Calculated properties

Calculations on the Langmuir–Hinshelwood step H2* + Cl* → HCl* + H* on Cl-precovered (6.9 Cl per nm²) Ni/Si-terminated NiSi(111) (surface cell area 1.16 nm²) with rev-vdW-DF2 (remark: this method missed its lab check on clean surfaces' barriers; the layer rearranges into a higher form than its reference, and a lower one may exist) yield an activation barrier from the separately adsorbed reactants of 0.93 eV and a reverse activation barrier from the separately adsorbed products of 0.38 eV.
With r2SCAN+rVV10, we obtain for the etch step *ZnF + *O + HF(g) + H2O(g) → *ZnF-F + *O-H + H2O(g), where F is shared with Zn and Zn (HF splitting its H-F bond over ZnF and O, with H2O as the proton's relay) on fluorinated wurtzite ZnO(10-10) slab with 11.9 F per nm² of surface (initial Zn coordination: O at 1.88, O at 1.93, O at 1.99, F at 2.05 Å, lateral cell area 1.34 nm²) (remark: the surface is metastable, as it has a lower form) a highest occupied level of the slab (before the step, relative to vacuum) of -7.96 eV, a lowest unoccupied level of the slab (before the step, relative to vacuum) of -6.21 eV, a highest occupied level of the slab (after the step, with any gaseous product gone, relative to vacuum) of -7.73 eV and a lowest unoccupied level of the slab (after the step, with any gaseous product gone, relative to vacuum) of -6.02 eV.
With RPBE//rev-vdW-DF2, we obtain for H2 on Al-terminated Al3Ti(110) with 8.6 I atoms per nm² preadsorbed (surface cell area 1.4 nm²) (remark: the same calculation in rev-vdW-DF2 missed its lab check on clean surfaces; the surface itself rearranges; the layer rearranges into a lower form than its reference; the layer has a lower arrangement that the search missed; the search may have missed a lower arrangement of the layer; may include a further rebuilding of the surface) an adsorption energy (negative if bound) of 0.02 eV and a change in adsorption energy from the clean surface (positive if weaker) of 0.01 eV.
With r2SCAN, we obtain for H interstitial in amorphous In-Ga-O (In:Ga = 1:5) (number of atoms: 180, sample index: 4, Fermi level: CBM, reference: ½H2) (remark: a learned potential made the glass; the activation energy is too high, to judge by measurements) a lowest formation energy plus long-range migration barrier (charge +1) of 0.60 eV.
With HSE06//r2SCAN+rVV10, we obtain for amorphous Si3N4 with NH2 and NH (rearranged, 3.4 HF adsorbed per nm²) (1.16 nm² surface cell) (remark: a rebuilt layer, which a real surface needn't reach; one patch of a glass that a learned potential made; the starting surface has a lower form) a shift of the vacuum level from the unmodified surface (against the potential deep in the slab) of -0.14 eV.
Calculations on an O atom (bonded to 1 In and 2 Ga; 3.05 Å from the defect) at interstitial H (charge -1; as a hydroxyl; nearest metals Zn at 2.4 Å, Ga at 2.4 Å, In at 2.7 Å, Zn at 2.8 Å and Zn at 2.8 Å) in In-Ga-Zn oxide (amorphous, 1:3:2 metal atomic ratio) with LAK on r2SCAN geometries (remark: such values missed their lab check; a learned potential made the glass; metals trap two of the electrons, and in HSE06 such forms are almost never as stable as charge +1) yield a quadrupole coupling C_Q of ¹⁷O of 4.21 MHz.
Calculations on a Si atom (bonded to 3 Cl and Si) of intact adsorbed Si2Cl6 on a-HfO2 (6.7 OH/nm²) (coverage 0.84 × 10¹⁴ cm⁻²) with HSE06 ΔSCF on r2SCAN+rVV10 geometries (remark: its lab check passed, but had no case like this; one small patch, and a learned potential made the glass; at best metastable, as a reacted form is lower) yield a core-level Si 2p3/2 binding energy (from the vacuum level of the adsorbate-free surface, calibrated to one measured line) of 106.61 eV.
Calculations on the N(S)-Nb(W) complex in 2H-S2W (P6_3/mmc) (2H polytype, at the measured lattice, charge 0, Cs symmetry, local vibrational mode: the 3rd highest of 5) with r2SCAN yield an isotope shift of the harmonic wavenumber (¹⁵N in place of ¹⁴N at the defect's N) of -18.9 cm-1.
With HSE06, we obtain for a •As≡Ga3 dangling bond with an added F, near the interface of HfO2 on GaAs(110) (depth 1.1 Å in GaAs, interface 2 = lower (110) GaAs face meeting HfO2) (remark: one site in one model; the site was built around H, so may be tight; a lower structure may be missing; the passivant doesn't stay bonded at the defect; the defect moves or rebonds away from this site; its depth differs with its charge; not checked against measurements) a binding energy (positive if bound) relative to interstitial F 6.7 Å into the GaAs (Fermi level at the VBM of GaAs) of 2.09 eV, a binding energy (positive if bound) relative to interstitial F 6.7 Å into the GaAs (Fermi level at mid-gap of GaAs) of 2.25 eV and a binding energy (positive if bound) relative to interstitial F 6.7 Å into the GaAs (Fermi level at the CBM of GaAs) of 2.25 eV.
With r2SCAN+rVV10 on r2SCAN geometries, we obtain for an extra Ir atom in amorphous ZrSiO4 (mean over cells' lowest sites) (remark: not checked against measurements; a learned potential made the glass) a transition level above valence band (+3/+2) of 1.31 eV, a transition level above valence band (+2/+1) of 1.67 eV, a transition level above valence band (+1/0) of 2.92 eV and a transition level above valence band (0/-1) of 3.05 eV.
With r2SCAN, we obtain for Ag(In) in zincblende InP (F-43m) (minimum-energy configuration at every charge state) a lowest principal value of the elastic dipole (positive if it expands the crystal) (charge 0) of -4.0 eV, a middle principal value of the elastic dipole (positive if it expands the crystal) (charge 0) of -4.0 eV and a highest principal value of the elastic dipole (positive if it expands the crystal) (charge 0) of 0.1 eV.
Calculations on the Ca(Ga)-Sn(Ga) complex in wurtzite GaN (minimum-energy configuration at every charge state) with HSE06 (remark: not checked against measurements) yield a lowest principal value of the elastic dipole (positive if it expands the crystal) (charge +1, Fermi level at the valence band top) of 16.8 eV, a middle principal value of the elastic dipole (positive if it expands the crystal) (charge +1, Fermi level at the valence band top) of 24.2 eV and a highest principal value of the elastic dipole (positive if it expands the crystal) (charge +1, Fermi level at the valence band top) of 24.6 eV.
Calculations on the reaction N-AlMeCl* + H → N-AlCl* + CH4 (ligand's removal by a hydrogen atom; following N-H* + AlMe2Cl → N-AlMeCl* + CH4; the grafted Al is bonded to one N and one NH2 of the surface) on AlN(10-10) surface with one NH2 bonded to each topmost Al atom and one H to each topmost N atom (0.93 nm² supercell) with r2SCAN+rVV10 yield a zero-point correction to the activation barrier (from the adsorbed state) of 0.04 eV, a zero-point correction to the transition-state energy (relative to the separated reactants) of 0.08 eV, a zero-point correction to the adsorption energy before reaction of 0.04 eV and a zero-point correction to the reaction energy (from the separated reactants to the separated products) of 0.23 eV.
With RPBE, we obtain for diffusion of Bi along the Cu(111)–Ru(0001) coincidence boundary (13:12 interface supercell, azimuthal rotation 16.1°, misfit strain of -2.7% and -2.7% taken up by Ru) (remark: the same calculation in r2SCAN missed its lab check; an idealized interface) an energy of the substitutional Bi above the most stable state of Bi there of 0.00 eV and an energy of the pair of substitutional Bi and a vacancy on Cu sites above the most stable state of Bi there of 0.20 eV.
Calculations on C on Si's site near the interface of SiO2 on 4H-SiC(11-20) (0.9 Å into the 4H-SiC from interface 1, at a site bonded to 3 C + 1 O) with HSE06 (remark: one site in one model) yield a net spin moment (charge state -2) of 0.00 μB, a length of the C atom's shortest bond, to C (charge state -2) of 1.567 Å and an intrinsic atomic orbital (IAO) charge of the C atom (charge state -2) of -0.26 e.
Calculations on interstitial H in amorphous In-Si oxide (In:Si = 5:1) (155-atom sample no. 3) with r2SCAN + transition-state theory (remark: a learned potential made the glass; the activation energy is too high, to judge by measurements on In-Ga-Zn oxides) yield a log10 of the defect's diffusivity in cm²/s (at 400 °C, Fermi level at the conduction band minimum, with trapping at charge -1) of -11.9.
Calculations on the etch step (*Ge)GeHCl2 → *GeH + GeCl2(g) (GeCl2 leaving) on Ge(111):H (1 H per top Ge) (1.25 nm² surface cell) with HSE06-D3(BJ)//r2SCAN+rVV10 (remark: r2SCAN+rVV10 missed its lab check on desorption) yield a reaction energy (to the separated products) of 1.33 eV.
Calculations on a Ga atom (neighbours O at 1.81, 1.86 and 1.86 Å; H at 1.69 Å; nearest metal Ga at 3.01 Å; 1.69 Å from the defect) at an O vacancy holding one H (charge +1; as H on metal; the missing O was bonded to 3 Ga; nearest metals Ga at 1.8 Å, Ga at 1.9 Å, Ga at 2.8 Å, Ga at 3.5 Å and Ga at 3.7 Å) in a-Ga-Zn-O (cation ratio Ga:Zn = 2:1) with r2SCAN (remark: not checked against measurements; a learned potential made the glass; includes a lasting rearrangement of the glass; without the cell's charged background, about 0.2 eV higher per unit of positive charge; with the core hole its sign may differ) yield an initial-state Ga 1s binding-energy shift (relative to its element's mean in the defect-free film) of 0.82 eV and an initial-state Ga 1s binding-energy shift (relative to the same atom without the defect) of 0.38 eV.
With PBEsol, we obtain for the band of the antisymmetric Ge-H stretch of GeH3 bonded to Si (4 modes per cell) at the reacting site after the step Ge2H6(g) → GeH3* + GeH3* (at two neighbouring top atoms (bare Si and bare Si)) on otherwise H-passivated (111) surface of Si (cell area 1.2 nm²) (remark: the product may have lower forms) a harmonic wavenumber (intensity-weighted mean) of 2084 cm-1.
Calculations on argon interstitial migration in HfN (hafnium nitride) (Fm-3m) (host N pushed off its site and replaced by Ar in the relaxed initial state) with RPBE on rescaled r2SCAN geometries (remark: not checked against measurements; the small cell strains the interstitial, raising its energy; the small cell strains the saddle, raising its energy) yield a migration barrier for diffusion in three dimensions (without zero-point energy) of 1.94 eV and a migration barrier for diffusion in three dimensions (with zero-point energy from r2SCAN) of 1.92 eV.
With G0W0@ωB97X-D3(BJ)//ωB97X-D3(BJ), we obtain for gaseous Bi(vinyl)3 (name: trivinylbismuth) (remark: not checked against measurements) a binding energy of occupied level 2 (counted from the highest, with levels of like energy grouped) of 9.8 eV, a binding energy of occupied level 3 (counted from the highest, with levels of like energy grouped) of 10.2 eV, a binding energy of occupied level 4 (counted from the highest, with levels of like energy grouped) of 10.5 eV, a binding energy of occupied level 5 (counted from the highest, with levels of like energy grouped) of 13.5 eV, a binding energy of occupied level 6 (counted from the highest, with levels of like energy grouped) of 13.9 eV and a binding energy of occupied level 7 (counted from the highest, with levels of like energy grouped) of 15.2 eV.
Calculations on the reaction in which HO2⁻ in water oxidizes the silicon–silicon bond of the Si model cluster SiH2(SiH3)-SiH3 (6 more waters included explicitly, 1 mol dm⁻³ etchant, oxidation proceeds stepwise) with ωB97M-V/SMD//B3LYP-D4 (remark: this method missed its lab check; the change with temperature is unreliable) yield a Gibbs energy barrier at 80 °C (largest rise from the reactants or any minimum reached first) of 67.1 kJ/mol and a log10 of the Eyring rate per bond in s⁻¹ (80 °C, 1 mol/L of etchant) of 2.9.
With HSE06 ΔSCF on r2SCAN+rVV10 geometries, we obtain for a C atom (bonded to 2 H, O and C) of intact adsorbed EtOH on clean α-Al2O3(1-102) slab (coverage 0.82 × 10¹⁴ cm⁻²) (remark: not checked against measurements) a core-level C 1s binding-energy shift (relative to C bonded to 2 H, O and C in gaseous EtOH) of 0.04 eV.
With r2SCAN ΔSCF, we obtain for an O atom (neighbours Ga at 1.78 Å (which has 4 O), Ga at 1.79 Å (4 O); 3.28 Å from the defect) at an O vacancy holding one H (charge -1; as H on metal; the missing O was bonded to 2 Ga and 1 Zn; nearest metals Ga at 1.6 Å, Zn at 2.0 Å, Ga at 2.9 Å, Zn at 3.0 Å and Zn at 3.3 Å) in a-Ga-Zn-O (cation ratio Ga:Zn = 1:5) (remark: not checked against measurements; a learned potential made the glass; metals trap two of the electrons, and in HSE06 such forms are almost never as stable as charge +1; without the cell's charged background, about 0.2 eV higher per unit of positive charge) a core-level O 1s binding-energy shift (relative to its element's mean in the defect-free film) of -0.25 eV.
Calculations on one Cl atom on free-standing monolayer h-BN with a vacancy cluster of one B and its three nearest neighbours (at the landing position) with rev-vdW-DF2 on r2SCAN+rVV10 geometries (remark: bonds of the sheet break open) yield a net spin moment of 1 μB.
With harmonic transition-state theory on optB88-vdW//rev-vdW-DF2, we obtain for scission of surface-bound CHCCHCHCO into surface-bound CHCHCCH and CO on Ir(100) (remark: the same calculation in rev-vdW-DF2 missed its lab check on barriers) a log10 of the forward rate constant in s⁻¹ (200 °C) of 9.5, a log10 of the forward rate constant in s⁻¹ (300 °C) of 10.2, a log10 of the forward rate constant in s⁻¹ (400 °C) of 10.7 and a log10 of the backward rate constant in s⁻¹ (300 °C, per site at unit coverages) of 1.3.
With LAK ΔSCF on r2SCAN geometries, we obtain for an O atom (neighbours Zn at 1.97 Å (which has 4 O), In at 2.10 Å (5 O), Zn at 2.10 Å (4 O), In at 2.33 Å (6 O); 1.61 Å from the defect) at an O vacancy (charge +2; the missing O was bonded to 1 In and 2 Zn; nearest metals Zn at 2.0 Å, Zn at 2.1 Å, In at 2.3 Å, Zn at 3.2 Å and In at 3.6 Å) in amorphous In-Zn oxide (In:Zn = 5:1) (remark: not checked against measurements; a learned potential made the glass; without the cell's charged background, about 0.2 eV higher per unit of positive charge) a core-level O 1s binding-energy shift (relative to its element's mean in the defect-free film) of 0.39 eV.
With ωB97M-V/SMD//B3LYP-D4, we obtain for the first transition state in the aqueous oxidation of the Ge-Si bond of GeH(OH)2-SiH3 (a cluster model of SiGe) by H2O2 with F⁻ (3 further explicit waters, etchant at 1 mol/L, its parts already together, multistep oxidation; at this point: Si-F forms) a Ge-Si Wiberg bond order (bond to the leaving group) of 0.95, an intrinsic atomic orbital charge on the central Ge of 0.98 e and an intrinsic atomic orbital charge on the leaving Si of 0.46 e.
Calculations on Sn on Ga's site next to interstitial O in β-Ga2O3 (C2/m) (charge 0, spin 1/2, on the Ga site with 6 O at a mean 2.00 Å, about C1 symmetry, nucleus: O with 3 Ga at 1.84 to 1.93 Å, 2.15 Å from the atom with the most spin) with DD-PBE0 on HSE06 geometries (remark: this charge is never the stable one) yield an isotropic ¹⁷O hyperfine coupling a of -57.5 MHz, an axial ¹⁷O hyperfine coupling b (A∥ = a + 2b) of -29.1 MHz, a quadrupole coupling eQVzz/h of ¹⁷O of 4.05 MHz and a net spin on the atom (in its Voronoi cell) of 0.161 electrons.
Calculations on an O vacancy near the interface of Al2O3 on As-terminated GaAs(001) (2.2 Å into the amorphous Al2O3 from interface 1, the upper As-terminated (001) face of GaAs against Al2O3, at a site bonded to 4 Al) with HSE06 (remark: one site in one model; a nearby site is lower; a lower state of another sort isn't counted; includes a wider rearrangement of the stack; not converged with the cell's size; a lower structure may be missing; this method missed its lab check; includes rebonding) yield a mass-weighted displacement ΔQ between the charge states (+2/0) of 9.6 amu^½ Å.
Calculations on the second transition state in the aqueous cleavage of the Si-O bond of Si(OSiH3)2(CH3)-OSiH3 (a cluster model of a low-k organosilicate) by HF with H3O⁺ (3 further explicit waters, etchant at 1 mol/L, its parts already together, associative path; at this point: H transfer) with ωB97M-V/SMD//B3LYP-D4 yield a Si-O Wiberg bond order (bond to the leaving group) of 0.44, an intrinsic atomic orbital charge on the central Si of 1.79 e and an intrinsic atomic orbital charge on the leaving O of -0.92 e.
Calculations on F impurity at the bcc W Σ5 (210)[001] symmetric tilt GB (with 1.11 solute atoms per square nanometre) with RPBE (remark: the same calculation in r2SCAN missed its lab check) yield a segregation energy from its most stable site in bulk W (negative if bound) (most stable site) of -3.11 eV.